First-principles data

With r2SCAN+rVV10 with HSE06 band edges, we obtain for a RhSi (100) contact on In2O3 (100) (remark: this method failed a lab check: a barrier's change between two metals on one substrate) an electron injection barrier of -0.266 eV and a hole injection barrier of 2.87 eV.
With r2SCAN+rVV10 with HSE06 band edges, we obtain for a Pd13Te3 (100) contact on Rb2P3 (011) (remark: this method failed a lab check: a barrier's change between two metals on one substrate) an electron injection barrier of 0.767 eV and a hole injection barrier of 0.589 eV.
Calculations on a TaS2 (0001) contact on hexagonal CdS (10-10) with r2SCAN+rVV10 with HSE06 band edges (remark: this method failed a lab check: a barrier's change between two metals on one substrate) yield an electron injection barrier of 1.56 eV and a hole injection barrier of 0.628 eV.
With r2SCAN with HSE06 band edges, we obtain for the interface between Mg and Ge (001) an electron injection barrier of 0.408 eV and a hole injection barrier of 0.244 eV.
With r2SCAN+rVV10 with HSE06 band edges, we obtain for a Ti (10-10) contact on CaGa4O7 (100) (remark: this method failed a lab check: a barrier's change between two metals on one substrate) an electron injection barrier of 0.119 eV and a hole injection barrier of 4.37 eV.
With r2SCAN with HSE06 band edges, we obtain for the interface between NiAs and Ga2AsSb (110) (remark: this method failed a lab check: a barrier's change between two contacts on one III–V crystal; this method failed a lab check: a barrier's change between two nitrides or other such compounds on Si or Ge) an electron injection barrier of 0.164 eV and a hole injection barrier of 0.247 eV.
With r2SCAN+rVV10 with HSE06 band edges, we obtain for a K (110) contact on MgO (100), fit 2 (remark: this method failed a lab check: a barrier's change between two metals on one substrate) an electron injection barrier of 2.35 eV and a hole injection barrier of 4.34 eV.
Calculations on I41/amd YSi2(001) on Fm-3m SrO(100), fit 2 with r2SCAN+rVV10 with HSE06 band edges (remark: this method failed a lab check: a barrier's change between two metals on one substrate) yield an electron injection barrier of 1.55 eV and a hole injection barrier of 3.22 eV.
Calculations on an YGe3 (010) contact on cubic BN (100) with r2SCAN+rVV10 with HSE06 band edges (remark: this method failed a lab check: a barrier's change between two metals on one substrate) yield an electron injection barrier of 2.08 eV and a hole injection barrier of 3.71 eV.
Calculations on a cubic TaN (100) contact on Sc2O3 (100) with r2SCAN+rVV10 with HSE06 band edges (remark: this method failed a lab check: a barrier's change between two metals on one substrate) yield an electron injection barrier of 1.69 eV and a hole injection barrier of 4.00 eV.
Calculations on an Al (100) contact on PtO2 (110) with r2SCAN+rVV10 with HSE06 band edges (remark: this method failed a lab check: a barrier's change between two metals on one substrate) yield an electron injection barrier of 1.04 eV and a hole injection barrier of 1.07 eV.
With r2SCAN+rVV10 with HSE06 band edges, we obtain for an Au (100) contact on CaHBr (001) (remark: this method failed a lab check: a barrier's change between two metals on one substrate) an electron injection barrier of 2.22 eV and a hole injection barrier of 2.93 eV.